Simulation summary

* clean NiAl(110) surface, C atom (bonded to H and 2 C; one of 5 alike) of intact adsorbed phenol, 1.08 nm⁻² coverage: PBEsol ΔSCF on r2SCAN+rVV10 geometries (remark: not checked against measurements) core-level C 1s binding-energy shift (relative to C bonded to H and 2 C in gaseous phenol, a mean over 5 such atoms, after adding the adsorbate-free surface's work function) -0.86 eV
* initially bare Ir(100), after adsorbing 6.8 I per nm², reaction I(g) → I(surface), 1.18 nm² cell: rev-vdW-DF2//r2SCAN+rVV10 (remark: r2SCAN+rVV10 missed its lab check) mean differential reaction energy over the range from zero to this coverage -2.99 eV
* gaseous Pt(MeCp)HMe2, name: hydridodimethyl(methylcyclopentadienyl)platinum: binary-encounter-Bethe (BEB) theory on G0W0 levels//ωB97X-D3(BJ) (remark: not checked against measurements) electron-impact ionization rate constant (Maxwellian EEDF, Te = 2 eV) 1.2e-15 m³/s, electron-impact ionization rate constant (Maxwellian EEDF, Te = 3 eV) 8.2e-15 m³/s, electron-impact ionization rate constant (Maxwellian EEDF, Te = 5 eV) 4.7e-14 m³/s, electron-impact ionization rate constant (Maxwellian EEDF, Te = 10 eV) 2.2e-13 m³/s
* zirconium mononitride in Fm-3m, Pd solute, Δμi ≤ 0 and vacancy E_f ≥ 0 as the only bounds on the rich limits, no limits from other compounds: RPBE on r2SCAN geometries (remark: the same calculation in r2SCAN missed its lab check) equilibrium activation energy for diffusion by the N vacancy mechanism, relative to its most stable site (Zr-rich limit) 3.09 eV, equilibrium Ea for N-vacancy-assisted diffusion from the ground-state site, N-rich 7.92 eV
* amorphous In-Zn mixed oxide with a molar In-to-Zn ratio of 5:1, In atom (bonded to 5 O; 3.51 Å from the defect) at interstitial H (charge -1; as H on metal; nearest metals In at 1.9 Å, In at 2.0 Å, Zn at 2.7 Å, In at 2.9 Å and In at 3.5 Å): r²SCAN (remark: not checked against measurements; a learned potential made the glass; usually not the lowest form at this charge; includes a lasting rearrangement of the glass; without the cell's charged background, about 0.2 eV higher per unit of positive charge; with the core hole its sign may differ) initial-state contribution to the In 1s binding energy shift from the average over In atoms in the defect-free film -0.03 eV, In 1s BE shift (initial state only, same atom, defective minus pristine) -0.10 eV
* a shorted capacitor of wurtzite GaN (0001) between Nb(110) electrodes, 8 cation planes thick, bcc Nb strained to fit the film, single domain, planes counted from the interface that the polarization points away from: r2SCAN+rVV10 (remark: not checked against measurements; an electrode reconstructed; an interface reacted) LDOS at EF (cation plane 1) 0.084 per eV per cation, LDOS at EF (cation plane 2) 0.0045 per eV per cation, LDOS at EF (cation plane 3) 0.00062 per eV per cation, LDOS at EF (cation plane 4) 0.00018 per eV per cation, LDOS at EF (cation plane 5) 0.00050 per eV per cation, LDOS at EF (cation plane 6) 0.0040 per eV per cation
* clean, dimerized Si0.5Ge0.5(100) with p(2x2) dimer buckling, N atom (in C9H17HfN2; bonded to 2 C and Hf; one of 2 alike) of reacted HfCp(NMe2)3 (split into C9H17HfN2 (on Ge) and C2H6N (on Si)), 0.82 nm⁻² coverage: PBEsol ΔSCF on r2SCAN+rVV10 geometries (remark: not checked against measurements; one random arrangement of the alloy; other products may be lower) N 1s binding-energy shift relative to gas-phase HfCp(NMe2)3 (N bonded to 2 C and Hf), averaged over 3 atoms of this kind 0.17 eV
* the reaction H2* → 2 H* on Si-terminated CoSi2(111) precovered with 9.9 Cl per nm², 1.12 nm² cell: rev-vdW-DF2 (remark: the layer has a lower arrangement that the search missed; the barrier may be too high, as the path starts above the reactants' lowest state; the surface itself rearranges; counts from the reactant's rearranged layer; the top may be too high, as its layer is in a higher form than the reactant's; may include a further rebuilding of the surface; DFT didn't follow the whole path) TS bond distance of the cleaving H–H bond 0.76 angstrom, ν‡ (magnitude of the imaginary frequency, fixed slab) 254 1/cm, q_Bader(ads) at the TS 0.00 e, zero-point energy correction to the forward activation energy 0.03 eV